formula, space group, functional, result
Zn2V3O8, P1, r2SCAN+U, elastic stiffness constant C24 -5.1 GPa; elastic stiffness constant C25 9.8 GPa; elastic stiffness constant C26 15.4 GPa; elastic stiffness constant C34 27.6 GPa; elastic stiffness constant C35 -14.4 GPa; elastic stiffness constant C36 5.7 GPa
Sn2RuY, Cmcm, r2SCAN, elastic stiffness constant C11 177 GPa; elastic stiffness constant C12 62.5 GPa; elastic stiffness constant C13 112 GPa; elastic stiffness constant C22 177 GPa; elastic stiffness constant C23 67.7 GPa; elastic stiffness constant C33 140 GPa
LaZn3In, Cmme, r2SCAN, elastic stiffness constant C44 47.7 GPa; elastic stiffness constant C55 51.8 GPa; elastic stiffness constant C66 54.9 GPa
TiIn2NiO6, R3, r2SCAN+U, elastic stiffness constant C15 3.9 GPa